[rev-vdW-DF2//PBE0-D3(BJ)] gas-phase reaction SiCl(CH3)3 → SiCl(CH3)2 + CH3 (remark: not checked against measurements): reaction enthalpy at 298 K = 369.8 kJ/mol
[harmonic transition-state theory on optB88-vdW//rev-vdW-DF2] reaction Ti(CH3CH(CH3)O)4(NH3)* → Ti(CH3CH(CH3)O)3(NH3)* + CH3CH(CH3)O* on N/Ti-terminated TiN(100) (remark: the same calculation in rev-vdW-DF2 missed its lab check on barriers): log10 of the forward rate constant in s⁻¹ (200 °C) = 1.7, log10 of the forward rate constant in s⁻¹ (300 °C) = 3.6, log10 of the forward rate constant in s⁻¹ (400 °C) = 4.9
[harmonic transition-state theory on r2SCAN+rVV10//rev-vdW-DF2] Ru(CO)4* → Ru(CO)3* + CO* on Ru(0001) precovered with 3.9 H atoms/nm², slab cell with a surface area of 1.02 nm² (remark: the same calculation in rev-vdW-DF2 missed its lab check on clean surfaces' barriers; the search may have missed a lower arrangement of the layer; an earlier saddle may be higher; may be too fast, as any rise to the separated fragments isn't counted): log10 of the reaction probability per collision from the gas (300 °C, if the layer doesn't block it) = 0.0
[harmonic transition-state theory on optB88-vdW//rev-vdW-DF2] surface reaction SiHI2(ads) → SiHI(ads) + I(ads) on C49-TiSi2(021) with Si termination (lattice parameters a < c < b) (remark: the same calculation in rev-vdW-DF2 missed its lab check on barriers; the saddle has no imaginary mode on a rigid slab; the surface itself rearranges): log10 of the backward rate constant in s⁻¹ (300 °C, per site at unit coverages) = 7.4
[r2SCAN+rVV10] antipolar orthorhombic (Pbca) ZrO2 with Ge on 6.25% of the cation sites, clamped to the polar phase's (111) plane at +2% biaxial strain, in its own lowest orientation, one quasi-random Zr30Ge2O64 cell: mean Bader charge of Ge = 2.47 e, mean Bader charge of Zr = 2.69 e, mean Bader charge of O = -1.34 e
[HSE06 ΔSCF on r2SCAN+rVV10 geometries] amorphous HfO2 surface with OH at an areal density of 6.7 nm⁻², Al atom (bonded to 3 Cl, and to O of the surface) of intact adsorbed AlCl3, adsorbed at a surface density of 0.84 × 10¹⁴ per cm² (remark: not checked against measurements; one small patch, and a learned potential made the glass; a bond of the surface opens): core-level Al 2p3/2 binding-energy shift (relative to Al bonded to 3 Cl in gaseous AlCl3) = -3.14 eV
[HSE06] S-substitutional Nb in freestanding ML 2H-MoS2 (remark: a lower bound, as the guest's own compounds aren't counted; not checked against measurements): formation energy when neutral (Mo-rich, with Nb from bcc Nb) = 2.47 eV, formation energy when neutral (S-rich, with Nb from bcc Nb) = 3.93 eV
[r2SCAN-D4/SMD//B3LYP-D4] Si-C cleavage by HF(aq) in SiF3-CH2SiH3 (cluster model for SiC or SiCO), 3 additional explicit H₂O, etchant at 1 mol L⁻¹, associative reaction path (remark: this method missed its lab check; the change with temperature is unreliable): log10 of the Eyring rate per bond in s⁻¹ (80 °C, 1 mol/L of etchant) = -7.2
[B2GP-PLYP-D3(BJ)//ωB97X-D3(BJ)] gaseous Ir(NH2)2, name: diamidoiridium (remark: not checked against measurements): vertical ionization energy = 8.10 eV, vertical electron affinity = 1.15 eV
[harmonic transition-state theory on r2SCAN+rVV10//rev-vdW-DF2] COH* → OH* + C* step on the tetragonal MoSi2(112) surface with Si termination (remark: the same calculation in rev-vdW-DF2 missed its lab check on barriers): log10 of the forward rate constant in s⁻¹ (200 °C) = 0.2, log10 of the forward rate constant in s⁻¹ (300 °C) = 2.4, log10 of the forward rate constant in s⁻¹ (400 °C) = 3.9
[LAK on r2SCAN geometries] amorphous InGaZnO4 of low density (4.75 g/cm³), O atom (bonded to 2 In and 2 Zn at 2.01 to 2.57 Å), defect-free, quenched sample 7 (remark: such values missed their lab check; a learned potential made the glass): quadrupole coupling C_Q of ¹⁷O = -2.89 MHz
[r²SCAN] S substituting for Al at the Σ5 (310)[001] symmetric tilt grain boundary in L12 Al3Sc, 0.95 solute atoms/nm² (remark: not checked against measurements): segregation energy from the same sort of site in bulk Al3Sc (negative if bound) (most stable site) = -1.93 eV
[r²SCAN] polar Pca2₁ phase of ZrO2 with 3.12 cat.% Ge, cell and ions relaxed to zero stress, single Zr31GeO64 SQS cell, single-domain state, 1 along the long axis, 3 along P measured from the fluorite phase (remark: not checked against measurements): elastic constant C11 = 320 GPa, elastic constant C22 = 377 GPa, elastic constant C33 = 381 GPa, elastic constant C23 = 127 GPa, elastic constant C13 = 95 GPa, elastic constant C12 = 120 GPa
[a collision-limit estimate on r2SCAN-D4//PBE0-D3(BJ)] the gas-phase reaction InF3(CO) → InF3 + CO (remark: not checked against measurements): log10 of an upper bound on the high-pressure rate constant in s⁻¹ (200 °C) = 11.1, log10 of an upper bound on the high-pressure rate constant in s⁻¹ (300 °C) = 12.0, log10 of an upper bound on the high-pressure rate constant in s⁻¹ (400 °C) = 12.7
[ωB97M-V//ωB97X-D3(BJ)] gas-phase dissociative ionization e⁻ + SiMe3(NHSiMe3) → SiMe3 + NHSiMe3⁺ (rearranged) + 2 e⁻ (remark: not checked against measurements): thermochemical threshold energy at 0 K = 10.63 eV
[harmonic transition-state theory on rev-vdW-DF2] reaction Co(iPr-amd)2* → Co(CH3CH(CH3)NC(CH2)NCH(CH3)CH3)(iPr-amd)* + H* on Si-terminated CoSi2(111) precovered with 5.4 Cl per nm², 1.49 nm² cell, iPr-amd: N,N'-diisopropylacetamidinate (remark: this method missed its lab check on clean surfaces' barriers; may be too fast, as any rise to the separated fragments isn't counted): log10 of the reaction probability per collision from the gas (300 °C, if the layer doesn't block it) = -0.5